Calculations on RbCoSe2 (I-4m2) with HISS yield a density of states within about 0.2 eV of the Fermi level of 0.374 states/eV per atom.
With PBEsol, we obtain for Ni2HfGe2 (I4/mmm) a density of states within about 0.2 eV of the Fermi level of 0.574 states/eV per atom, a shear modulus (Hill average) of 54.41 GPa, a Young's modulus (Hill average) of 147.4 GPa, an elastic constant C11 of 208.7 GPa, an elastic constant C12 of 136.5 GPa and an elastic constant C13 of 147.0 GPa.
Calculations on CsNa2Bi (Pmmn) with PBEsol yield a density of states within about 0.2 eV of the Fermi level of 0.141 states/eV per atom.
With r2SCAN, we obtain for CoScC$_{2}$ (Amm2, #38) a density of states within about 0.2 eV of the Fermi level of 0.360 states/eV per atom, a Drude plasma energy (mean over directions) of 2.906 eV and a resistivity times mean free path, ρλ (mean over directions) of 18.41 10⁻¹⁶ Ω m².
With PBEsol+SOC, we obtain for CoCuTi2 (Imm2) (on the lattice of CoCuAl2) a density of states within about 0.2 eV of the Fermi level of 1.069 states/eV per atom.
Calculations on Nb$_{2}$SrBaO$_{6}$ (Fm$\bar{3}$m, #225) (under an applied pressure of 10 GPa) with r2SCAN yield a density of states within about 0.2 eV of the Fermi level of 0.228 states/eV per atom.
Calculations on Zn$_{2}$Ti (P$\bar{6}$2m, #189) with PBEsol (remark: doubtful: the average over energy may be far from the value at the Fermi level itself, and can even change the other way) yield a density of states within about 0.2 eV of the Fermi level of 0.632 states/eV per atom.
With r²SCAN+D3(BJ), we obtain for Y$_{5}$N$_{4}$ (R$\bar{3}$m, #166) a density of states within about 0.2 eV of the Fermi level of 0.299 states/eV per atom.
With HSE06, we obtain for Rh$_{2}$InSi (P4/mmm, #123) (at the lattice parameters of MgRh$_{2}$Si) a density of states within about 0.2 eV of the Fermi level of 0.291 states/eV per atom and a mean Fermi velocity of 6.015 10⁵ m/s.
Calculations on BaAg2Si2 (I4/mmm) with HSE12s+SOC yield a density of states within about 0.2 eV of the Fermi level of 0.327 states/eV per atom.
With WC, we obtain for NbZr$_{2}$C$_{3}$ (I4/mmm, #139) a density of states within about 0.2 eV of the Fermi level of 0.269 states/eV per atom.
Calculations on Ta2NbWCu2 (Cmmm) with PBEsol yield a density of states within about 0.2 eV of the Fermi level of 0.644 states/eV per atom, a Drude plasma energy (mean over directions) of 4.041 eV and a resistivity times mean free path, ρλ (mean over directions) of 12.18 10⁻¹⁶ Ω m².